DFT results

Within r²SCAN+D4, BiGeTe<sub>3</sub> in R-3 (temperature: 300) is found to have a largest principal value of the r2SCAN BTE lattice thermal conductivity tensor at 300 K of 2.68 W/m-K, an isotropic average of the lattice thermal conductivity tensor at 300 K without isotopic disorder (phonon Boltzmann equation, r2SCAN meta-GGA) of 2.04 W/m-K, a fractional four-phonon contribution to the inverse lifetime of heat-carrying phonons at 300 K from Boltzmann transport theory at the r2SCAN level of 9.7 %, a cutoff MFP giving half of the total lattice thermal conductivity at 300 K by the BTE with the r2SCAN meta-GGA of 47.2 nm, a lattice contribution to the thermal conductivity along a at 300 K (Boltzmann transport, r2SCAN functional) of 2.68 W/m-K and a phonon thermal conductivity along b at 300 K from r²SCAN Boltzmann transport calculations of 2.68 W/m-K. Within GGA-PBEsol, MgHf<sub>3</sub>N<sub>4</sub> in Pm-3m is found to have a bulk modulus B<sub>0</sub> of 259 GPa. Ca<sub>2</sub>Cu<sub>3</sub> in Cmcm was studied in r²SCAN, where its ΔE<sub>f</sub> equals -0.1 eV/atom. A (0001) slab of ilmenite-type MnSnO<sub>3</sub> was studied in r²SCAN+U, where its E<sub>surf</sub> equals 0.8 J/m2. Cd<sub>3</sub>ZnS<sub>4</sub> in P-43m was studied in DD-r²SCANH with spin-orbit coupling, where its theoretical band gap equals 2.9 eV. MgHfN2 in I41/amd was studied in r²SCAN, where its electronic part of the relative permittivity (ε<sub>el</sub>) equals 7.44, its frequency of the lowest Γ-point optical mode equals 134 cm^-1, its maximum phonon frequency ω<sub>max</sub> at Γ (with NAC) equals 724 cm^-1 and its average polar-mode frequency ⟨ω⟩ equals 252 cm^-1. Ga2Si2O7 in P21/c was studied in HSE06, of the electrons alone, at long wavelengths, where its double refraction equals 0.031 and its refractive index n equals 1.711. Within Boltzmann equation in r²SCAN+U, with Ba's mass set to 28, BaHo<sub>2</sub>NiO<sub>5</sub> in Immm (temperature: 300, mass of: Ba, mass: 28.0) (remark: without scattering by spins) is found to have a κ<sub>l</sub>,avg (300 K, BTE, r2SCAN+U, mass of one element modified) of 3.79 W/m-K, a lattice thermal conductivity along the most conductive direction at 300 K from the Boltzmann transport equation (r2SCAN+U, atomic mass of one element changed) of 4.44 W/m-K, a r2SCAN+U BTE phonon thermal conductivity κ<sub>ph</sub> in the direction of poorest heat conduction at 300 K, with one element's atomic mass changed of 3.41 W/m-K, a ratio of highest to lowest directional lattice thermal conductivity at 300 K from the Boltzmann transport equation with r2SCAN+U and a modified atomic mass for one element of 1.30, a directionally averaged lattice thermal conductivity of the isotopically pure crystal at 300 K from the Boltzmann transport equation using r²SCAN+U, with an altered atomic mass for one element of 3.80 W/m-K and an a-axis lattice thermal conductivity at 300 K (BTE, r2SCAN+U, atomic mass of one element modified) of 4.44 W/m-K.